Compound & Symmetry & System & Theory & Remark & Result \\
\hline
ZnO & P63mc & Zn-site vacancy at the screw-type threading dislocation with Burgers vector c, Burgers vector b = [0001], ξ ∥ [0001], most stable core structure found, defect spacing of 10.4 Å along the dislocation line & HSE06 on r²SCAN geometries & not checked against measurements & most stable charge state (at the core, Fermi level at mid-gap) 0.00 e; most stable charge state (in the bulk, Fermi level at mid-gap) -2 e; transition level above the bulk valence band (+2/+1, at the core) 0.88 eV; transition level above the bulk valence band (+1/0, at the core) 1.13 eV; transition level above the bulk valence band (0/-2, at the core) 2.17 eV; transition level above the bulk valence band (0/-1, in the bulk) 0.66 eV \\
gas-phase dissociation VH(OEt)3⁺ (rearranged) → VH(OEt)2⁺ + OEt & - & - & ωB97M-V//ωB97X-D3(BJ) & not checked against measurements; a structure keeps a stray imaginary mode & dissociation energy at 0 K 4.53 eV \\
OH-terminated amorphous InGaZnO4 (6.9 OH/nm²) & - & reaction O-MoF5* + H2O → O-MoF4(OH)* + HF (co-reactant's ligand exchange; following O-H* + MoF6 → O-MoF5* + HF; the grafted Mo is bonded to one O and one OH of the surface), lateral cell area of 1.16 nm² & r²SCAN+rVV10 & one patch of a glass that a learned potential made & length of the new Mo-O bond in the product 2.22 Å; length of the new H-O bond in the product 0.96 Å \\
the reaction HCHO* → CH2* + O* on Ru(0001) precovered with 2.9 PF3 per nm² & - & 1.02 nm² cell & RPBE//rev-vdW-DF2 & not checked against measurements & reaction energy (each species adsorbed separately) -0.85 eV \\
reaction Co(acac)2(g) + Si2H6(g) → CoSi2(s) + 6/5 CH2CCCCH2(g) + 4 CO(g) + 38/5 H2(g) & - & acac: acetylacetonate & RPBE//rev-vdW-DF2 & this method missed its lab check, putting depositions too far uphill & electronic reaction energy 7.74 eV; reaction free energy with each gas at 1 bar (200 °C) -0.81 eV; reaction free energy with each gas at 1 bar (300 °C) -2.28 eV; reaction free energy with each gas at 1 bar (400 °C) -3.76 eV \\
Si-O bond-breaking step in wet etching of low-k SiCOH (modeled by the Si(CH3)2(OH)-OSi(OH)3 cluster) by aqueous H2F3⁻ & - & with 3 extra explicit water molecules and 1 M etchant, via an associative route other than the lowest route identified & LC-ωPBE-D3(BJ)/SMD//B3LYP-D4 & this method missed its lab check & Gibbs energy barrier at 25 °C (largest rise from the reactants or any minimum reached first) 75.8 kJ/mol \\
GaAs(110) passivated with one OH group on every outermost Ga and one H atom on every outermost As & - & band of the torsion of OH bonded to Ga (mixed with the skeletal bend at Mo bonded to Cl and three O; the 3rd highest in wavenumber of 3 such; one mode per cell) at the reacting site after the step O-H* + MoO2Cl2 → O-MoO2Cl* + HCl, A_cell = 1.4 nm² & DFT (PBEsol) & not checked against measurements; the product may have lower forms; less sure, as it couples to atoms that were held & infrared intensity (per cell, field normal to the surface) 0.3 km/mol \\
bare α-Al2O3(0001) & - & C atom (in C4H12NSi; bonded to 3 H and N; one of 2 alike) of the adsorbed product of the step SiMe2(NMe2)2 → SiMe2(NMe2)* + NMe2*, coverage 0.73 per nm² & r²SCAN ΔSCF on r²SCAN+rVV10 geometries & not checked against measurements; the product may have lower forms & core-level C 1s binding-energy shift (relative to C bonded to 3 H and N in gaseous SiMe2(NMe2)2) -0.35 eV \\
amorphous mixed oxide of indium, gallium and zinc in the atomic proportions 10:1:1 & - & O atom (bonded to 3 In and 1 Ga; 3.19 Å from the defect) at an O vacancy holding two H (charge 0; as two H on metals; the missing O was bonded to 2 In and 1 Ga; nearest metals In at 1.8 Å, In at 2.1 Å, Ga at 2.9 Å, In at 3.2 Å and In at 3.5 Å) & LAK on r²SCAN geometries & such values missed their lab check; a learned potential made the glass; the sign means little, as η is near 1 & quadrupole coupling C_Q of ¹⁷O -4.20 MHz \\
SiBr4/Mo3Si(110) (Si-terminated, Si precoverage 11.8 nm⁻²) & - & lateral cell area: 1.35 nm² & RPBE//rev-vdW-DF2 & the same calculation in rev-vdW-DF2 missed its lab check on clean surfaces & adsorption energy (negative if bound) 0.30 eV \\
OH-terminated amorphous SiO2 (4.1 OH nm⁻²) & - & band of the Si-O stretch of O bonded to Ru and Si (the higher in wavenumber of 2 such; one mode per cell) at the reacting site after the step O-H* + O-Ru(EtCp)* → (O)2Ru* + EtCpH (earlier: Ru(EtCp)(dmpd) binds at O-H and loses dmpd as Hdmpd; dmpd = 2,4-dimethylpentadienyl), A_cell = 1.5 nm² & rev-vdW-DF2 & one small patch, and a learned potential made the glass; the product may have lower forms & mean length of the stretching bonds 1.617 Å \\
amorphous In-Ga oxide (In:Ga = 3:1) & - & O atom (bonded to 3 In; 2.44 Å from the defect) at interstitial H (charge +1; as a hydroxyl; nearest metals Ga at 2.4 Å, In at 2.6 Å, In at 2.7 Å, In at 3.4 Å and In at 3.6 Å) & DFT (r2SCAN) & not checked against measurements; a learned potential made the glass; without the cell's charged background, about 0.2 eV higher per unit of positive charge; with the core hole its sign may differ & initial-state O 1s binding-energy shift (relative to its element's mean in the defect-free film) -0.16 eV; initial-state O 1s binding-energy shift (relative to the same atom without the defect) 0.28 eV \\
breaking of the Si-C bond in a cluster model of SiC or SiCO, Si(OH)3-CH2SiH3, by H2O in the aqueous phase & - & 6 further explicit waters, in pure water, a second alternative to the lowest path found, direct path with no adduct & ωB97M-V/C-PCM//B3LYP-D4 & this method missed its lab check & Gibbs energy barrier at 25 °C (largest rise from the reactants or any minimum reached first) 202.5 kJ/mol \\
phosphosilicate glass with one P to eight Si (modelled as Si32P4O74) & - & reaction P-O + H2S → P-SH + H-O of one molecule with one P-O bond, at one 1.55 Å bond picked as typical, with the attacked P bonded to 4 O, and the leaving O to 1 P and 1 Si at an angle of 152° to the bond, at the transition state & r²SCAN+rVV10 & the glass is a bond-switching model; other bonds change too; the highest of 2 saddles; a higher saddle may lie on the way & Bader charge of the attacked P 3.37 e; Bader charge of the leaving O -1.52 e; Bader charge of the molecule's S -0.34 e; Bader charge of the transferred H 0.68 e \\
Rh(100) + 7.0 H/nm² (adsorbed on the bare surface) & - & removal of one surface atom as Rh(g), A = 1.15 nm² per surface cell & RPBE//r²SCAN+rVV10 & not checked against measurements; an upper bound & removal energy (at the easiest site found, with any ligands taken from the surface) 5.56 eV \\
NiI2 adsorbed on Al-terminated NiAl(100) & - & - & rev-vdW-DF2 & this method missed its lab check on binding energies & harmonic free energy of adsorption at 10 Pa (200 °C) -4.13 eV; harmonic free energy of adsorption at 10 Pa (300 °C) -3.86 eV; harmonic free energy of adsorption at 10 Pa (400 °C) -3.59 eV \\
hydroxylated monoclinic HfO2(-111) surface with terminal and bridging OH densities of 2.3 and 2.3 nm⁻², respectively & - & reaction O-Si(OEt)3* + H2O → O-Si(OH)(OEt)2* + EtOH (co-reactant's ligand exchange; following O-H* + Si(OEt)4 → O-Si(OEt)3* + EtOH; the grafted Si is bonded to two O of the surface), lateral cell area of 1.31 nm² & ωB97M-V//r²SCAN+rVV10 & r2SCAN+rVV10 missed its lab check on barriers; a higher saddle may lie on the way; the barrier may be largely the molecule's release from another site & activation barrier (from the adsorbed state) 1.98 eV; transition-state energy (relative to the separated reactants) 0.60 eV \\
amorphous mixed oxide of indium, gallium and zinc in the atomic proportions 3:2:1 & - & O atom (bonded to 3 In and 1 Ga; 3.71 Å from the defect) at an O vacancy holding one H (charge -1; as H on metal; the missing O was bonded to 1 In, 2 Ga and 1 Zn; nearest metals Ga at 1.8 Å, In at 1.9 Å, Ga at 2.3 Å, Zn at 2.3 Å and Ga at 3.5 Å) & DFT (r2SCAN) & such values missed their lab check; a learned potential made the glass; metals trap two of the electrons, and in HSE06 such forms are almost never as stable as charge +1; the sign means little, as η is near 1 & quadrupole coupling C_Q of ¹⁷O 1.47 MHz; field-gradient asymmetry η 1 \\
an intermediate of the gas-phase protolysis Ru(C2H5)Cp(CO)2 + CH3CH(CH3)OH → Ru(CH3CH(CH3)O)Cp(CO)2 + C2H6 & - & singlet, in which the incoming O or N is bound to a CO's carbon, off the path & ωB97M-V//ωB97X-D3(BJ) & not checked against measurements & enthalpy at 298 K relative to the separated reactants 40.3 kJ/mol \\
monoclinic ZrO2(010) between TiN(001) electrodes with 5.5 more O per nm² & - & Ti atom (bonded to 1 O at 1.96 Å, 5 N at 2.02 to 2.35 Å and 1 F at 2.08 Å; bonded to the added F; in the electrode's outer plane) at F on O's site (2.0 Å into the monoclinic ZrO2(010) from the electrode's outer plane) in a stack & r²SCAN ΔSCF & atoms' shifts narrowly missed their lab check; one small model of the interface & core-level Ti 2p3/2 binding energy (from the Fermi level, calibrated to one measured line) 456.18 eV; core-level Ti 2p binding-energy shift (relative to the mean line inside the electrode without the defect) 1.14 eV \\
structurally distorted (100)-oriented cubic TaN with a bare surface & - & surface Ta atom (bonded to 5 N, and to C of the adsorbate; 0.5 Å below the adsorbate-free surface's top heavy atom; one of 2 alike) beside intact adsorbed pyrrole, 0.65 nm⁻² coverage & RPBE ΔSCF on r²SCAN+rVV10 geometries & its lab check passed, but had no case like this; the thin slab distorts; the surface is metastable, as it has a lower form; the slab is probably too thin, so it may be 0.4 eV off & core-level Ta 4f7/2 binding-energy shift (relative to the substrate's own line) -0.33 eV \\
amorphous In-Ga-O with In:Ga = 1:5 & - & O atom (bonded to 2 In and 1 Ga; 2.92 Å from the defect) at an O vacancy (charge 0; the missing O was bonded to 2 In and 2 Ga; nearest metals Ga at 1.0 Å, Ga at 2.2 Å, In at 2.2 Å, In at 2.8 Å and Ga at 3.2 Å) & LAK on r²SCAN geometries & such values missed their lab check; a learned potential made the glass & quadrupole coupling C_Q of ¹⁷O 3.66 MHz \\
Os2Al3 & I4/mmm & free-standing 2.83 nm thick (001) film, 20 atomic layers, both faces Al-terminated and cut 1.26 Å above the next Os layer & PBEsol on rescaled r²SCAN geometries & - & density of states at the Fermi level 0.292 states/(eV atom) \\
fluorinated m-HfO2(-111), F areal density 18.3 × 10¹⁴ cm⁻² & - & reaction Hf(OCH3)* + F* + Si(CH3)3(OCH3)(g) → Hf(OCH3)2* + SiF(CH3)3(g) at a top Hf atom (originally bonded to 6 F; already out on the surface, 6.3 Å from its lattice site), for a reconstructed variant of the surface, lateral cell area 1.31 nm² & rev-vdW-DF2//r²SCAN+rVV10 & not checked against measurements; includes a rearrangement of the surface; the surface has many rebuilt forms, and lower ones may exist; the surface is metastable, as it has a lower form & reaction energy of the ligand's uptake -0.30 eV \\
zinc-blende AlAs & - & Be_Al–V_As center, charge -1, Cs symmetry, local vibrational mode: the 3rd highest of 3, in a phonon gap & DFT (r2SCAN) & its lab check passed, but had no case like this & harmonic wavenumber 291 cm-1; harmonic wavenumber (64-site cell, one k-point) 284 cm-1 \\
amorphous Ga-Zn-O with Ga:Zn = 1:5 & - & O atom (bonded to 4 Zn; 3.39 Å from the defect) at an O vacancy holding one H (charge -1; as H on metal; the missing O was bonded to 4 Zn; nearest metals Zn at 1.9 Å, Zn at 2.0 Å, Zn at 2.1 Å, Zn at 2.2 Å and Zn at 3.4 Å) & LAK on r²SCAN geometries & such values missed their lab check; a learned potential made the glass; it may ionize in a larger cell; metals trap two of the electrons, and in HSE06 such forms are almost never as stable as charge +1; the sign means little, as η is near 1 & quadrupole coupling C_Q of ¹⁷O -2.10 MHz \\
pristine bixbyite In2O3(111) surface & - & ligand transfer O* + TaF5 → O-TaF4* + F*, which hands F to a top In atom (originally bonded to 5 O), A = 1.78 nm² per surface cell & HSE06-D3(BJ)//r²SCAN+rVV10 & not checked against measurements; the ligand ends on another atom & reaction energy (from the separated reactants to the product) -2.17 eV \\
reaction Sc(cyclo[CCHCHCHCH])* → Sc* + cyclo[CCHCHCHCH]* on Sc/Si-terminated ScSi(010) (axes c < a < b) & - & - & r²SCAN+rVV10//rev-vdW-DF2 & the same calculation in rev-vdW-DF2 missed its lab check; the saddle has no imaginary mode on a rigid slab; DFT didn't follow the whole path & activation barrier from the adsorbed reactant 2.02 eV \\
amorphous mixed oxide of indium, gallium and zinc in the atomic proportions 1:3:6 & - & O atom (of a hydroxyl; neighbours Zn at 1.96 Å (which has 4 O), In at 2.03 Å (4 O); H at 0.993 Å; 0.99 Å from the defect) at interstitial H (charge +1; as a hydroxyl; nearest metals Zn at 2.5 Å, Ga at 2.7 Å, In at 2.8 Å, Zn at 3.0 Å and Zn at 3.1 Å) & HSE06 ΔSCF on r²SCAN geometries & a learned potential made the glass; without the cell's charged background, about 0.2 eV higher per unit of positive charge & core-level O 1s binding-energy shift (relative to its element's mean in the defect-free film) 0.92 eV \\
Si0.5Ge0.5(100)-(2×1), with one H on each dimer atom & - & etch step (*Ge)SiH3 + *Ge-H → *Ge + *Ge + SiH4(g) (SiH4 leaving, with a neighbour's H; once the site has reacted with 2 H2), at the Si that starts bonded to H at 1.48, H at 1.48, H at 1.49 and Ge at 2.39 Å, whose 2.39 Å bond breaks, 1.22 nm² cell & RPBE//r²SCAN+rVV10 & r2SCAN+rVV10 missed its lab check on barriers; may include the relief of strain in an etched pit; one random arrangement of the alloy & reverse barrier (from the adsorbed products) 0.93 eV \\
aqueous conversion of [TeO(HO2)(OH)2]⁻ (seesaw, singlet, ligand bound by 1 O, protonated at O) to [TeO2(HO2)]⁻ (trigonal pyramidal, singlet, ligand bound by 1 O, protonated at O) & - & balanced by liquid water; ligand, in any protonation state: peroxide & ωB97M-V/SMD//B3LYP-D4 with no outer waters & not checked against measurements & standard Gibbs energy change at 25 °C 8.6 kJ/mol \\
reaction of TaF5 with PH3 to form Ta(PH2)F4 and HF in the gas phase & - & - & PBE0-D3(BJ)//ωB97X-D3(BJ) & the same calculation in ωB97M-V missed its lab check on transition metals' reaction enthalpies & reaction enthalpy at 298 K 119.8 kJ/mol \\